Compound & Functional & Result \\
\hline
Cu deposited on Pd(100) at 300 K and 0.02 ML/s & VASP (PBE) & descent barrier 0.515 eV; log10 of the islands per cm² 13.24; seed left bare at 1 ML 5.66 %; atoms swapped into the seed 0.0 % \\
Au deposited on Pd(100) at 365 K and 0.1 ML/s & VASP (PBE) & descent barrier 0.497 eV; log10 of the islands per cm² 12.40; seed left bare at 1 ML 1.62 %; atoms swapped into the seed 0.0 % \\
Cu on Cu(100) at +2% strain, at 355 K and 0.1 ML/s & PBE & descent barrier 0.601 eV \\